MACE-MPA-0 (machine-learned potential) gives a substitutional W impurity at the Ta site in orthorhombic TaTi₃Si₄ in Pmmm (1 in 4) a ΔE_sub of 0.70 eV. PBE+D3(BJ) predicts that Cd substituting for Sb in BiSbSTe2 in R3m (1 in 7) has a ΔE_sub of 0.16 eV. RPBE gives a substitutional P impurity at the O site (next to 1 Cd, 1 Mg and 4 Zn) in tetragonal Mg₂CdZnO₄ in P4mm (1 in 16) (remark: doubtful: it includes the strain energy of another functional's geometry) a ΔE_sub of 4.58 eV. r²SCAN predicts that a substitutional Ge impurity at the P site in monoclinic InGa₂PAs₂ in Cm (1 in 5) (remark: doubtful) has a ΔE_sub of 1.61 eV. PET-OMat-S (machine-learned potential) predicts that a substitutional Fe impurity at the Ti site in rhombohedral VTiCN in R3m (1 in 7) has a ΔE_sub of 3.58 eV. SCAN predicts that a substitutional Sn impurity at the As site in rhombohedral Sb₃AsSe₃ in R3m (1 in 4) (remark: doubtful: it includes the strain energy of another functional's geometry) has a ΔE_sub of 0.32 eV. optB88-vdW predicts that Bi substituting for Si (site 4 of 4) in SnSi4Ge5 in Cm (1 in 12) (remark: doubtful: it includes the strain energy of another functional's geometry) has a ΔE_sub of 1.14 eV. PET-OMat-S (machine-learned potential) predicts that Al substituting for Si (site 1 of 5) in W3GeSi5 in Cm (1 in 15) has a ΔE_sub of 0.09 eV. LDA gives a substitutional Pt impurity at the Ni site in cubic NiCu₂ in Fm3̄m (1 in 8) a ΔE_sub of -0.28 eV. r²SCAN predicts that a substitutional Fe impurity at the Ir site in rutile IrO₂ (1 in 8) (remark: doubtful) has a ΔE_sub of -1.51 eV. MACE-MPA-0 (machine-learned potential) gives a substitutional P impurity at the Se site in rock salt PbSe (1 in 16) a ΔE_sub of 1.94 eV. GGA-PBE predicts that Ti substituting for Y (site 3 of 4) in YInN2 in Imm2 (1 in 8) has a ΔE_sub of 0.83 eV. r²SCAN predicts that a substitutional Ba impurity at the Sr site in hexagonal SrPd₅ in P6/mmm (1 in 6) has a ΔE_sub of 0.13 eV. r²SCAN+D4 predicts that S substituting for N (site 2 of 2) in B3C6PN2 in P1 (1 in 8) has a ΔE_sub of 4.46 eV. MACE-MPA-0 (machine-learned potential) predicts that Pb substituting for Sb in rhombohedral Sb in R-3m (1 in 32) has a ΔE_sub of 0.20 eV. PET-OMat-S (machine-learned potential) gives a substitutional Ge impurity at the Ga site in tetragonal ThGa₂ in I4₁/amd (under +1.6% of biaxial strain in the (001) plane, 1 in 20) a ΔE_sub of 0.15 eV.